The N–N complex (N_i–N_i) in AlN (charge +1, spin 1/2, about C1 symmetry, nucleus: Al with 4 N at 1.87 to 1.88 Å, 2.66 Å from the atom with the most spin) was studied in PBEsol on HSE06 geometries (remark: the isotropic part lacks core polarization), where its ²⁷Al isotropic hyperfine coupling constant equals 18.1 MHz and its ²⁷Al anisotropic hyperfine constant b (A∥ = a + 2b) equals 1.99 MHz.

The Hf–vacancy complex (Hf_Al–V_Al) in corundum (Al2O3) (charge -1, spin 1/2, about C1 symmetry, nucleus: Al with 6 O at 1.85 to 1.94 Å, 1.89 Å from the atom with the most spin) was studied in PBEsol on HSE06 geometries (remark: the isotropic part lacks core polarization), where its ²⁷Al isotropic hyperfine coupling constant equals -15.1 MHz and its ²⁷Al anisotropic hyperfine constant b (A∥ = a + 2b) equals 0.74 MHz.